First-principles data

crystal	case	functional	remark	result
aqueous cleavage of the Si-Si bond of SiH(OSiH3)2-SiH3 (a cluster model of silicon's native oxide) by F⁻ with NH4⁺	associative reaction path, 1 M etchant as a preformed complex, 3 added explicit waters	LC-ωPBE-D3(BJ)/SMD//B3LYP-D4	this method missed its lab check; the change with temperature is unreliable; B3LYP-D4 and ωB97M-V disagree, so the saddle may be misplaced	log10 of the reaction rate per bond in 1/s from the Eyring equation at 80 °C with the preassociated etchant complex at 1 M 0.7
acid hydrolysis of the Si–Br bond in Si(SiH$_3$)$_3$–Br (a cluster model of halogen-etched silicon) by H$_3$O⁺ in aqueous solution	associative pathway, 3 additional explicit waters, etchant concentration 1 mol/L	r²SCAN-D4/SMD//B3LYP-D4	this method missed its lab check; rough, as its top isn't a saddle; probably too high, as the hydronium must stay beside the bond	log10 k (Eyring, per bond, k in s⁻¹, 25 °C, 1 M etchant) -1.9
aqueous cleavage of the In-O bond of In(OH)2(H2O)-OSn(OH)3 (a cluster model of an oxide of In, Ga, Zn or Sn, such as IGZO or ITO) by HF with H3O⁺	3 additional explicit water molecules, 1 M preassociated etchant, incoming ligand binds to the metal first	PBE0-D3(BJ)/SMD//B3LYP-D4	this method missed its lab check; the change with temperature is unreliable; the metal has fewer neighbors than in many solids, so may react far more easily than its film; the metal may hold too few waters; ωB97M-V's barriers on metals are below measured ones; forms with a further bridge, which can be much lower, were left out	log10 of the reaction rate per bond in 1/s from the Eyring equation at 80 °C with the preassociated etchant complex at 1 M 5.5
Si–N bond-breaking reaction between H$_3$PO$_4$ and SiF$_3$-N(SiH$_3$)$_2$ (silicon nitride in the cluster approximation) under aqueous conditions	associative pathway, 2 additional explicit waters, etchant concentration 1 mol/L	PBE0-D3(BJ)/SMD//B3LYP-D4	this method missed its lab check; the change with temperature is unreliable; ωB97M-V's Si-N barriers are far below those from measured etch rates	log10 k (Eyring, per bond, k in s⁻¹, 80 °C, 1 M etchant) 4.9; log10 k (Eyring, per bond, k in s⁻¹, 160 °C, 1 M etchant) 4.3
attack of H3PO4(aq) that breaks the Si–N bond of Si(OH)3-NHSi(OH)3 (a cluster representing silicon nitride)	microsolvated by 3 extra waters, 1 mol/L etchant, associative route	ωB97M-V/C-PCM//B3LYP-D4	this method missed its lab check; the change with temperature is unreliable; ωB97M-V's Si-N barriers are far below those from measured etch rates	log10 k (Eyring, per bond, k in s⁻¹, 80 °C, 1 M etchant) 6.0; log10 k (Eyring, per bond, k in s⁻¹, 160 °C, 1 M etchant) 4.9
Sn-O bond cleavage of the Sn(OH)$_3$-OSn(OH)$_2$CH$_3$ cluster for a tin-oxo resist, by OH⁻ anion in aqueous solution	explicit solvation by 3 extra waters, 1 molar etchant, hydrolytic mechanism	r²SCAN-D4/SMD//B3LYP-D4	this method missed its lab check; the change with temperature is unreliable; the metal has fewer neighbors than in many solids, so may react far more easily than its film; the metal may hold too few waters; ωB97M-V's barriers on metals are below measured ones; forms with a further bridge, which can be much lower, were left out	log10 k (Eyring, per bond, k in s⁻¹, 80 °C, 1 M etchant) 7.5
Si–C bond cleavage in the SiC or SiCO cluster model Si(OH)$_2$F-CH$_2$SiH$_3$ by H$_3$PO$_4$ in aqueous solution	associative pathway, 3 additional explicit waters, etchant concentration 1 mol/L	LC-ωPBE-D3(BJ)/SMD//B3LYP-D4	this method missed its lab check; the change with temperature is unreliable	log10 k (Eyring, per bond, k in s⁻¹, 80 °C, 1 M etchant) -12.4; log10 k (Eyring, per bond, k in s⁻¹, 160 °C, 1 M etchant) -9.9
the aqueous cleavage of the In-O bond of In(OH)2(H2O)-OSn(OH)3 (a cluster model of an oxide of In, Ga, Zn or Sn, such as IGZO or ITO) by H2O2 (keeping its O-O bond)	3 further explicit waters, etchant at 1 mol/L, a path on which the metal first binds the new group	ωB97M-V/C-PCM//B3LYP-D4	this method missed its lab check; the change with temperature is unreliable; the metal has fewer neighbors than in many solids, so may react far more easily than its film; the metal may hold too few waters; ωB97M-V's barriers on metals are below measured ones; forms with a further bridge, which can be much lower, were left out	log10 k (Eyring, per bond, k in s⁻¹, 80 °C, 1 M etchant) 5.3
Si–Ge bond oxidation reaction between SiH(OH)$_2$-GeH$_3$ (cluster representation of SiGe) and the aqueous H$_2$O$_2$/NH$_3$ system	3 additional explicit water molecules, 1 M preassociated etchant, stepwise oxidation	LC-ωPBE-D3(BJ)/SMD//B3LYP-D4	this method missed its lab check; the change with temperature is unreliable; ωB97M-V's barriers for Ge and SiGe are far above those from measured etch rates	log10 of the reaction rate per bond in 1/s from the Eyring equation at 80 °C with the preassociated etchant complex at 1 M 0.1
aqueous cleavage of the Si-C bond of SiF3-C≡CH (a cluster model of a low-k film, as made or after a plasma) by water	associative reaction in pure water with 3 more waters included explicitly	PBE0-D3(BJ)/SMD//B3LYP-D4	this method missed its lab check; the change with temperature is unreliable	log10 of the Eyring rate constant per bond (s⁻¹) in pure water at 80 °C 1.2; log10 of the Eyring rate constant per bond (s⁻¹) in pure water at 160 °C 2.0
aqueous hydrolysis of the Si–O bond in the Zr silicate model cluster Si(OH)$_3$-OZr(OH)$_3$ with the assistance of H$_3$PO$_4$	associative pathway, 3 additional explicit waters, etchant concentration 1 mol/L	ωB97M-V/C-PCM//B3LYP-D4	this method missed its lab check; the change with temperature is unreliable; the metal has fewer neighbors than in many solids, so may react far more easily than its film; the metal may hold too few waters; forms with a further bridge, which can be much lower, were left out	log10 k (Eyring, per bond, k in s⁻¹, 80 °C, 1 M etchant) 0.0; log10 k (Eyring, per bond, k in s⁻¹, 160 °C, 1 M etchant) 2.3
H$_2$F$_3$⁻ pathway for Si–N cleavage of the SiO_xN_y model cluster Si(OSiH$_3$)$_3$-NHSiH$_3$ in water	associative pathway, 3 additional explicit waters, etchant concentration 1 mol/L	PBE0-D3(BJ)/SMD//B3LYP-D4	this method missed its lab check; the change with temperature is unreliable; ωB97M-V's Si-N barriers are far below those from measured etch rates	log10 k (Eyring, per bond, k in s⁻¹, 80 °C, 1 M etchant) 2.1
OH⁻ attack on an AlCl2(H2O)-OAl(OH)2(H2O) cluster representing Al2O3 with Al–O bond rupture in aqueous medium	microsolvated by 3 additional H2O, c(etchant) = 1 mol/L, bond hydrolysis	PBE0-D3(BJ)/SMD//B3LYP-D4	this method missed its lab check; the change with temperature is unreliable; the metal has fewer neighbors than in many solids, so may react far more easily than its film; the metal may hold too few waters; ωB97M-V's barriers on metals are below measured ones; forms with a further bridge, which can be much lower, were left out	log10 k (Eyring, per bond, k in s⁻¹, 80 °C, 1 M etchant) 10.5
the aqueous cleavage of the Si-O bond of Si(OSiH3)(CH3)2-OSiH3 (a cluster model of a low-k organosilicate) by water (helped by NH3)	3 further explicit waters, etchant at 1 mol/L, associative path	r²SCAN-D4/SMD//B3LYP-D4	this method missed its lab check; the change with temperature is unreliable	log10 k (Eyring, per bond, k in s⁻¹, 80 °C, 1 M etchant) -0.9
wet-etch step in which aqueous OH⁻ breaks the In-As bond of the InAs cluster model In(OH)$_2$(H$_2$O)-AsH$_2$	etchant at 1 mol/L, no additional explicit waters, hydrolysis path	ωB97M-V/C-PCM//B3LYP-D4	this method missed its lab check; the change with temperature is unreliable; the metal has fewer neighbors than in many solids, so may react far more easily than its film; the metal may hold too few waters; with so few waters the barrier may be far off; ωB97M-V's barriers on metals are below measured ones	log10 k (Eyring, per bond, k in s⁻¹, 80 °C, 1 M etchant) -2.6
the aqueous cleavage of the Y-O bond of Y(OH)F(H2O)-OY(OH)2(H2O) (a cluster model of Y2O3) by F⁻	3 further explicit waters, etchant at 1 mol/L, a path on which the metal first binds the new group	PBE0-D3(BJ)/SMD//B3LYP-D4	this method missed its lab check; the change with temperature is unreliable; rough, as its top isn't a saddle; the metal has fewer neighbors than in many solids, so may react far more easily than its film; the metal may hold too few waters; ωB97M-V's barriers on metals are below measured ones; forms with a further bridge, which can be much lower, were left out	log10 k (Eyring, per bond, k in s⁻¹, 80 °C, 1 M etchant) 8.2
wet-etch step in which aqueous HF$_2$⁻ breaks the Ti-O bond of the TiO$_2$ cluster model Ti(OH)F$_2$-OTi(OH)$_3$	pathway with the entering group first bound to the metal, at 1 M etchant with 3 more explicit waters	r²SCAN-D4/SMD//B3LYP-D4	this method missed its lab check; the change with temperature is unreliable; the metal has fewer neighbors than in many solids, so may react far more easily than its film; the metal may hold too few waters; ωB97M-V's barriers on metals are below measured ones; forms with a further bridge, which can be much lower, were left out	log10 k (Eyring, per bond, k in s⁻¹, 80 °C, 1 M etchant) 4.1
W–O bond cleavage in WO$_2$(OH)-OWO$_2$OH (a cluster model of WO$_3$) by HF in aqueous solution	pathway with the entering group first bound to the metal, at 1 M etchant with 4 more explicit waters	ωB97M-V/C-PCM//B3LYP-D4	this method missed its lab check; the change with temperature is unreliable; the metal has fewer neighbors than in many solids, so may react far more easily than its film; the metal may hold too few waters; ωB97M-V's barriers on metals are below measured ones; forms with a further bridge, which can be much lower, were left out	log10 k (Eyring, per bond, k in s⁻¹, 80 °C, 1 M etchant) 4.3
wet-etch step in which aqueous HF$_2$⁻ breaks the Si-N bond of the SiCN cluster model SiF$_3$-N(CH$_3$)$_2$	associative pathway, 3 additional explicit waters, etchant concentration 1 mol/L	LC-ωPBE-D3(BJ)/SMD//B3LYP-D4	this method missed its lab check; the change with temperature is unreliable; ωB97M-V's Si-N barriers are far below those from measured etch rates	log10 k (Eyring, per bond, k in s⁻¹, 80 °C, 1 M etchant) 3.6
the aqueous cleavage of the Hf-O bond of HfF3-OHf(OH)3 (a cluster model of HfO2) by H3PO4	3 further explicit waters, etchant at 1 mol/L, a path on which the metal first binds the new group	LC-ωPBE-D3(BJ)/SMD//B3LYP-D4	this method missed its lab check; the change with temperature is unreliable; the metal has fewer neighbors than in many solids, so may react far more easily than its film; the metal may hold too few waters; ωB97M-V's barriers on metals are below measured ones; forms with a further bridge, which can be much lower, were left out	log10 k (Eyring, per bond, k in s⁻¹, 80 °C, 1 M etchant) 5.2; log10 k (Eyring, per bond, k in s⁻¹, 160 °C, 1 M etchant) 6.6
the aqueous cleavage of the Ge-Si bond of Ge(OH)3-SiH3 (a cluster model of SiGe) by HF2⁻ with NH4⁺	3 further explicit waters, etchant at 1 mol/L, its parts already together, associative path	PBE0-D3(BJ)/SMD//B3LYP-D4	this method missed its lab check; the change with temperature is unreliable; ωB97M-V's barriers for Ge and SiGe are far above those from measured etch rates	log10 of the reaction rate per bond in 1/s from the Eyring equation at 80 °C with the preassociated etchant complex at 1 M -11.7
Mo–O bond cleavage in MoO$_2$(OH)-OMoO$_2$OH (a cluster model of MoO$_3$) by F⁻ in aqueous solution	no added explicit waters, c(etchant) = 1 mol dm⁻³, path starting with coordination of the new group to the metal	LC-ωPBE-D3(BJ)/SMD//B3LYP-D4	this method missed its lab check; the change with temperature is unreliable; the vibrations don't confirm a saddle; the metal has fewer neighbors than in many solids, so may react far more easily than its film; the metal may hold too few waters; with so few waters the barrier may be far off; ωB97M-V's barriers on metals are below measured ones; forms with a further bridge, which can be much lower, were left out	log10 k (Eyring, per bond, k in s⁻¹, 80 °C, 1 M etchant) 9.6
aqueous oxidation of the Si-Ge bond of Si(OH)2-Ge on an edge of a ten-atom cage cut from silicon and capped with H, as on a (100) face, with Si elsewhere (a cluster model of SiGe) by H2O2	with 3 extra water molecules treated explicitly, 1 mol L⁻¹ etchant, oxidation via a multistep mechanism	ωB97M-V/C-PCM//B3LYP-D4	this method missed its lab check; the change with temperature is unreliable; ωB97M-V's barriers for Ge and SiGe are far above those from measured etch rates	log10 k (Eyring, per bond, k in s⁻¹, 80 °C, 1 M etchant) -1.1
the aqueous cleavage of the Ge-Ge bond of GeH(GeH3)2-GeH3 (a cluster model of germanium) by F⁻ with NH4⁺	3 further explicit waters, etchant at 1 mol/L, its parts already together, direct path with no adduct	LC-ωPBE-D3(BJ)/SMD//B3LYP-D4	this method missed its lab check; the change with temperature is unreliable; ωB97M-V's barriers for Ge and SiGe are far above those from measured etch rates	log10 of the reaction rate per bond in 1/s from the Eyring equation at 80 °C with the preassociated etchant complex at 1 M -13.8
wet-etch step in which OH⁻(aq) breaks the Si-Si bond of SiF$_3$-Si(SiH$_3$)(GeH$_3$)$_2$ (cluster model of SiGe)	associative pathway, 3 additional explicit waters, etchant concentration 1 mol/L	r²SCAN-D4/SMD//B3LYP-D4	this method missed its lab check; the change with temperature is unreliable	log10 k (Eyring, per bond, k in s⁻¹, 80 °C, 1 M etchant) 6.1
Sn-N bond breaking by aqueous HCl etchant on surface-oxidized Sn nitride (surface cluster model Sn(OH)$_3$-NHSn(OH)$_3$)	3 additional explicit water molecules, 1 M preassociated etchant, incoming ligand binds to the metal first	LC-ωPBE-D3(BJ)/SMD//B3LYP-D4	this method missed its lab check; the change with temperature is unreliable; the metal has fewer neighbors than in many solids, so may react far more easily than its film; the metal may hold too few waters; ωB97M-V's barriers on metals are below measured ones; forms with a further bridge, which can be much lower, were left out	log10 of the reaction rate per bond in 1/s from the Eyring equation at 80 °C with the preassociated etchant complex at 1 M 1.9
Si(NHSiH$_3$)$_2$(NH$_2$)-NH$_2$ + N(CH$_3$)$_4$⁺/OH⁻ reaction in water (Si–N cleavage, silicon nitride cluster model)	associative reaction path, 1 M etchant as a preformed complex, 3 added explicit waters	ωB97M-V/C-PCM//B3LYP-D4	this method missed its lab check; the change with temperature is unreliable; ωB97M-V's Si-N barriers are far below those from measured etch rates	log10 of the reaction rate per bond in 1/s from the Eyring equation at 80 °C with the preassociated etchant complex at 1 M 3.6
the aqueous cleavage of the Si-N bond of Si(NH2)3-NH2 (a cluster model of silicon nitride) by HF2⁻	1 further explicit water, etchant at 1 mol/L, associative path	LC-ωPBE-D3(BJ)/SMD//B3LYP-D4	this method missed its lab check; the change with temperature is unreliable; with so few waters the barrier may be far off; ωB97M-V's Si-N barriers are far below those from measured etch rates	log10 k (Eyring, per bond, k in s⁻¹, 80 °C, 1 M etchant) 2.6
aqueous-phase Si–N bond scission in the SiCN cluster model Si(CH$_3$)(NH$_2$)$_2$-NHSiH$_3$ by HF in the presence of H$_3$PO$_4$	associative reaction path, 1 M etchant as a preformed complex, 3 added explicit waters	ωB97M-V/C-PCM//B3LYP-D4	this method missed its lab check; the change with temperature is unreliable; probably overstates the barrier, as another protonated group would leave first; another of the molecules may react from a side branch more easily; ωB97M-V's Si-N barriers are far below those from measured etch rates	log10 of the reaction rate per bond in 1/s from the Eyring equation at 80 °C with the preassociated etchant complex at 1 M 5.3; log10 of the reaction rate per bond in 1/s from the Eyring equation at 160 °C with the preassociated etchant complex at 1 M 6.7
the aqueous cleavage of the Zn-Te bond of Zn(OH)(H2O)2-TeH (a cluster model of ZnTe) by OH⁻	3 further explicit waters, etchant at 1 mol/L, hydrolysis	r²SCAN-D4/SMD//B3LYP-D4	this method missed its lab check; the change with temperature is unreliable; the metal has fewer neighbors than in many solids, so may react far more easily than its film; the metal may hold too few waters; ωB97M-V's barriers on metals are below measured ones	log10 k (Eyring, per bond, k in s⁻¹, 80 °C, 1 M etchant) 6.5
Ta–O bond cleavage in TaO(OH)$_2$-OTaO(OH)$_2$ (a cluster model of Ta$_2$O$_5$) by HF in aqueous solution	no added explicit waters, c(etchant) = 1 mol dm⁻³, path starting with coordination of the new group to the metal	r²SCAN-D4/SMD//B3LYP-D4	this method missed its lab check; the change with temperature is unreliable; the metal has fewer neighbors than in many solids, so may react far more easily than its film; the metal may hold too few waters; ωB97M-V's barriers on metals are below measured ones; forms with a further bridge, which can be much lower, were left out	log10 k (Eyring, per bond, k in s⁻¹, 80 °C, 1 M etchant) 2.8
the aqueous oxidation of the Si-Si bond of SiHF-Si on an edge of a ten-atom cage cut from silicon and capped with H, as on a (100) face (a cluster model of silicon) by H2O2 with F⁻	3 further explicit waters, etchant at 1 mol/L, its parts already together, multistep oxidation	PBE0-D3(BJ)/SMD//B3LYP-D4	this method missed its lab check; the change with temperature is unreliable; B3LYP-D4 and ωB97M-V disagree, so the saddle may be misplaced	log10 of the reaction rate per bond in 1/s from the Eyring equation at 80 °C with the preassociated etchant complex at 1 M 2.8